First-principles data

amorphous HfO2 surface bearing 6.7 OH groups per nm², reaction SiH3Cl → SiH3* + Cl*, 1.19 nm² cell / r2SCAN+rVV10 (remark: one patch of a glass that a learned potential made) / Bader charge of the reacting Hf atom at the transition state 2.68 e / Bader charge of the reacting O atom at the transition state -1.48 e / Bader charge of the reacting Si atom at the transition state 2.91 e / Bader charge of the reacting Cl atom at the transition state -0.75 e
pristine Ru(0001), reaction Hf(NMe2)4 → Hf(NMe2)3* + NMe2* (Hf(NMe2)4 = tetrakis(dimethylamido)hafnium) at a full inhibitor layer of 1,2-ethanedithiol (bound by ethanedithiol → C2H5S2* + ½ H2; 3.2 per nm²), less one molecule per cell,, 1.57 nm² cell / r2SCAN+rVV10 (remark: an unconfirmed saddle; the inhibitors move aside, over an unknown barrier) / Bader charge of the reacting Hf atom at the transition state 2.36 e / Bader charge of the reacting N atom at the transition state -1.09 e